Computed values

We ran PBEsol on monoclinic silver(I) carbonate (remark: without LO-TO splitting) and found that its top zone-centre optical mode is 1496 cm⁻¹.

We ran HSE06@PBE on GeSi11 (Cm) and found that its calculated VBM–CBM gap is 0.9 eV.

We ran PBE on YGaO₃ (#12) and found that its calculated VBM–CBM gap is 2.9 eV.

When Na3Cl2Br (P-6m2) (+3% biaxial strain in the (0001) plane, other dimensions held) is calculated with GW (G0W0 from PBE), the calculated min. direct gap is 6.472 eV.

When ordered GaSe₀.₅S₀.₅ (#186) is calculated with PBEsol+D3(BJ), the volume per atom is 22 Å3/atom.

When TiSiC₂ (#186) (-1.5% uniaxial deformation along [0001]) is calculated with PBE, the average lateral strain is 0.333 %.

When Ba₂SrTi₃O₉ (#65) (ε_biax = +3% in the (001) plane, all other strains zero) is calculated with rigid-ion Morse (force field), the energy difference ΔE with respect to the unstrained lattice is 23.14 meV atom⁻¹ and the ⟨σ∥⟩ (tension positive) is 9.058 GPa.

We ran PBE on a sheet of VSnS4 and found that its WF is 6.1 eV.